Computed values

We ran r2SCAN+U on triclinic V$_2$Lu$_2$O$_7$ (space group P-1, no. 2) and found that its bulk modulus is 122 GPa. When tetragonal Co$_9$YSi$_2$ (space group I4$_1$/amd, no. 141) is calculated with r2SCAN, the bulk modulus is 164 GPa. We ran PBEsol on C49 hafnium disilicide (space group Cmcm, no. 63) and found that its bulk modulus is 140 GPa. We ran r2SCAN+rVV10 on tetragonal AlIn$_4$CuSe$_8$ (space group P-42m, no. 111) and found that its bulk modulus is 38 GPa. When tetragonal Al$_4$Ta$_2$Sc (space group I4/mmm, no. 139) is calculated with r2SCAN, the bulk modulus is 132 GPa. When rhombohedral Bi$_4$SeS$_2$ (space group R-3m, no. 166) is calculated with r2SCAN+rVV10, the bulk modulus is 39 GPa. When triclinic V$_3$Cu$_5$TlO$_{13}$ (space group P-1, no. 2) is calculated with r2SCAN+U, the bulk modulus is 93 GPa. When Ti2Ni-type PdMg$_2$ is calculated with r2SCAN+rVV10, the bulk modulus is 77 GPa. When monoclinic YTlP$_2$Se$_6$ (space group P2$_1$, no. 4) is calculated with r2SCAN, the bulk modulus is 24 GPa. We ran r2SCAN on LuPrO$_3$ perovskite and found that its bulk modulus is 158 GPa. We ran r2SCAN on hexagonal AlHf$_4$C$_3$ (space group P6$_3$/mmc, no. 194) and found that its bulk modulus is 178 GPa. When L12 Rh$_3$Sc is calculated with r2SCAN, the bulk modulus is 205 GPa.